DFT results

crystal	space group	case	method	remark	result
SnCu2Br6	-	neutral tin-on-copper antisite defect in a sheet, 36-atom cell	HSE06	-	conduction band minimum below the vacuum level 5.40 eV
(001) NiZrSi2 surface	Cmcm	7.6 Å film	HSE06	-	near-Fermi-level density of states (DOS, window half-width ≈ 0.2 eV) 0.301 states/eV per atom
Ta2Ni3	P4/nmm	(100) surface, 4.7 Å film	r2SCAN	-	γ_surf 3.18 J m-2
(100) Au2GdSi2 surface	I4/mmm	4.2 Å film	PBEsol+SOC	-	magnetic moment 1.40 μB per atom
FrRb2Br3	P-3m1	-	r2SCAN	-	computed min. direct gap 4.640 eV
Cr2Ag2SbS6	C2/m	-	r2SCAN	-	magnetic moment 0.45 μB per atom
CrRbC2O6	R-3	neutral chromium vacancy, 40-atom cell	PBEsol+DMFT	-	largest local d moment surviving at long times in the paramagnet 2.080 μB; maximum short-time (τ = 0) d-shell moment 2.418 μB
(11-20) InB3N4 surface	P3m1	6.9 Å film	HSE12s	-	computed energy gap 1.17 eV
(110) SmH2 surface	Fm-3m	9.6 Å film	PBEsol	-	extent of the slab's atomic coordinates along the surface normal 7.748 angstrom; min. internuclear distance 2.261 angstrom
Al5Au7	C2/m	mercury incorporated on the aluminum sublattice (12-fold site), 1 in 15	MS-B86bl	-	near-Fermi-level density of states (DOS, window half-width ≈ 0.4 eV) 0.276 states/eV per atom
MgSeO4	I-4	Nb substituting for Se, 1 in 8	BLYP	doubtful: it includes the strain energy of another functional's geometry	substitution energy -7.55 eV
LaZn2Al2	I4/mmm	Ge substituting for Al, 1 in 10	HSE06	doubtful: it includes the strain energy of another functional's geometry	substitution energy 0.06 eV